First-principles data

Sr2CAs2ClBr in Cm by HSE -> volume per atom 29.9 Å^3/atom